Simulation summary

crystal & space group & functional & result \\
\hline
UHBrCl & R3m & r2SCAN+rVV10 & uranium 6d occupation number per atom 1.8; centroid of the occupied U 6d PDOS (E_VBM = 0) -5.06 eV; uranium 5f occupation number per atom 3.2; centroid of the occupied U 5f PDOS (E_VBM = 0) -0.34 eV; hydrogen 1s occupation number per atom 1.1; centroid of the occupied H 1s PDOS (E_VBM = 0) -4.49 eV \\
CoFeBr6 & C2/m, No. 12 & r2SCAN+U+rVV10 & cobalt 3d occupation number per atom 7.1; centroid of the occupied Co 3d PDOS (E_VBM = 0) -4.75 eV; iron 3d occupation number per atom 5.9; centroid of the occupied Fe 3d PDOS (E_VBM = 0) -6.04 eV; bromine 4p occupation number per atom 5.4; centroid of the occupied Br 4p PDOS (E_VBM = 0) -1.92 eV \\